triclinic O₆Ti₂Zr [P1] by HSE06 → volume 10.8 Å³/atom
orthorhombic Co₂FePb₃ [Pmma] by r2SCAN → crystal elongation from the Wulff construction 1.01, flatness of the minimum-surface-energy crystal shape 1.12, weighted surface energy of the Wulff shape 0.656 J m-2, nanoparticle formation energy (size 5 nm) 0.448 eV atom⁻¹, particle sphericity from the Wulff construction 0.94
Ba16ZnSc7Mo8O48 [Fmmm] by r²SCAN+U (remark: the magnetic order is undecided) → maximum local magnetic moment 0.52 μ_B, saturation magnetization 0.03 T
Li3AlGeO5 [Pna21], (010) surface by HSE06, as a correction to r²SCAN+rVV10 → HSE06 ionisation potential (IP) 7.59 eV, HSE06 electron affinity 1.50 eV
monoclinic Rh₄Sb₃Sn [Pm] by r2SCAN → calculated density 10.04 g/cm^3, energy relative to the most stable decomposition products -9 meV atom⁻¹, atomisation energy per atom 4.63 eV atom⁻¹, Fermi-level density of states 0.42 per eV per atom
tetragonal I₅InPb₂ [I4/mcm] by HSE06 → calculated smallest valence-to-conduction band separation at the same k-point 2.45 eV
spinel CoCr2O4 [Fd-3m], element: Co by PBEsol+U+V → average linear-response Hubbard U 7.53 eV, average intersite interaction V with the ligands from linear-response theory 1.14 eV, d-orbital contribution to the valence band maximum from PBEsol+U+V 30 %
trigonal Ni₃Pt₂Sn₄ [P3m1] by r2SCAN → crystal elongation from the Wulff construction 1.13, flatness of the minimum-surface-energy crystal shape 1, area fraction of the dominant facet family in the Wulff shape 34 %, weighted surface energy of the Wulff shape 1.229 J m-2, nanoparticle formation energy (size 5 nm) -0.182 eV atom⁻¹, particle sphericity from the Wulff construction 0.95